Q: What does r²SCAN+rVV10 give for a 5-layer stack of WSe2 in AbA CaC AcA CbC BcB stacking (sites lettered from the bottom, anions in capitals) (remark: not checked against measurements)?
A: The mean electrostatic potential at layer 5's atoms minus layer 4's (from the bottom) is -7.9 mV and the electron transfer upward from layer 4 to layer 5 is 0.08 ×10¹² cm⁻².

Task: estimate the r²SCAN+rVV10 result for a 5-layer stack of MoS2 in AbA CaC AbA BcB CaC stacking (sites labeled bottom to top, uppercase for anions and lowercase for cations) (remark: not checked against measurements).
Answer: mean electrostatic potential at layer 5's atoms minus layer 4's (from the bottom) -62.6 mV and electron transfer upward from layer 4 to layer 5 1.78 ×10¹² cm⁻²

Q: What does r²SCAN+rVV10 give for a 5-layer stack of WS2 in AbA CaC AbA BaB AcA stacking (sites labeled bottom to top, uppercase for anions and lowercase for cations) (remark: not checked against measurements)?
A: The mean electrostatic potential at layer 5's atoms minus layer 4's (from the bottom) is -60.4 mV and the electron transfer upward from layer 4 to layer 5 is 1.70 ×10¹² cm⁻².